Simulation summary

| crystal | symmetry | system | method | remark | result |
|---|---|---|---|---|---|
| adsorbed CH₃I on Mo(110) | - | - | r2SCAN+rVV10//rev-vdW-DF2 | the same calculation in rev-vdW-DF2 missed its lab check on binding energies | Gibbs free energy change on adsorption (harmonic) at 200 °C and 10 Pa -0.31 eV; Gibbs free energy change on adsorption (harmonic) at 300 °C and 10 Pa -0.08 eV; Gibbs free energy change on adsorption (harmonic) at 400 °C and 10 Pa 0.14 eV |
| amorphous oxide with a metal composition of In:Ga:Zn = 1:3:2 | - | O atom (bonded to 3 Ga; 3.65 Å from the defect) at an O vacancy holding one H (charge -1; as H on metal; the missing O was bonded to 1 In and 2 Ga; nearest metals Ga at 1.5 Å, Ga at 1.7 Å, In at 2.7 Å, Zn at 3.1 Å and In at 3.5 Å) | r²SCAN | such values missed their lab check; a learned potential made the glass; metals trap two of the electrons, and in HSE06 such forms are almost never as stable as charge +1 | ¹⁷O quadrupole coupling C_Q (eQV_zz/h) 5.08 MHz; ηQ 0.18 |
| gas-phase reaction ScCl3(AsH3) → ScCl3 + AsH3 | - | - | a collision-limit estimate on ωB97M(2)//PBE0-D3(BJ) | not checked against measurements | upper bound on log10(k∞/s⁻¹) at 200 °C 8.1; upper bound on log10(k∞/s⁻¹) at 300 °C 9.6; upper bound on log10(k∞/s⁻¹) at 400 °C 10.7 |
| free pair of neutral helium and cesium atoms | - | lowest electronic state found, interaction energy divided by the bare nuclear Coulomb repulsion | scalar-relativistic r2SCAN | not checked against measurements | φ(r = 2.4 Å) 0.000619; φ(r = 2.6 Å) 0.000393; φ(r = 2.8 Å) 0.000273; φ(r = 3 Å) 0.000207; φ(r = 3.25 Å) 0.000161; φ(r = 3.5 Å) 0.000131 |
| chlorinated α-Al2O3(0001), with 5.1 terminal Cl and 5.1 bridging OH per nm² | - | etch step *AlCl + *OH + HF(g) + HF(g) → *AlCl-F + HF(g) + H2O(g) (HF turning OH into H2O, with a second HF as the proton's relay), 1.37 nm² cell | r2SCAN+rVV10 | not checked against measurements | simultaneous adsorption energy of both reactant molecules (below zero when bound) -1.02 eV; reaction energy ΔEr (free reactants → free products) -0.11 eV |
| amorphous oxide with a metal composition of In:Ga:Zn = 1:1:2 | - | O atom (neighbours Zn at 1.90 Å (which has 4 O), Zn at 1.94 Å (4 O), Zn at 2.06 Å (4 O), In at 2.28 Å (4 O); 3.19 Å from the defect) at an O vacancy holding one H (charge 0; as H on metal; the missing O was bonded to 1 In and 2 Zn; nearest metals In at 1.6 Å, Zn at 2.2 Å, Zn at 2.4 Å, Zn at 3.1 Å and Ga at 3.4 Å) | LAK on r2SCAN geometries | not checked against measurements; a learned potential made the glass; it may ionize in a larger cell; this form is never the stable one in HSE06 | contact hyperfine parameter for O-17 -63.9 MHz; principal ¹⁷O hyperfine coupling constant of smallest magnitude -49.7 MHz; ¹⁷O hyperfine tensor eigenvalue of second-largest magnitude -49.8 MHz; ¹⁷O hyperfine coupling Azz (largest-magnitude principal value) -92.0 MHz |
| AlP | No. 216 | extrinsic (extra-plane) stacking fault on (111) | PBEsol on r2SCAN geometries | - | electron potential-energy step across the fault, towards the cation face 0.064 eV |
| MoOCl₄ adsorbed on the Si-terminated Mo₅Si₃(110) surface | - | - | detailed balance with unit sticking on r2SCAN+rVV10//rev-vdW-DF2 | the same calculation in rev-vdW-DF2 missed its lab check on binding energies | log10 of the desorption rate constant in s⁻¹ at 200 °C -21.4; log10 of the desorption rate constant in s⁻¹ at 300 °C -14.5; log10 of the desorption rate constant in s⁻¹ at 400 °C -9.7 |